{"compound": "the second transition state in the aqueous cleavage of the W-O bond of WO2(OH)-OWO2OH (a cluster model of WO3) by HF2⁻", "system": "6 further explicit waters, etchant at 1 mol/L, a path on which the metal first binds the new group; at this point: W-F forms and H transfer", "method": "B3LYP-D4/C-PCM", "W–O_LG distance (LG: leaving group) [angstrom]": 1.896, "imag. freq. (abs. value) [cm^-1]": 86, "r(W–F, forming) [angstrom]": 2.971, "bond angle between the attacking and departing groups [degrees]": 72}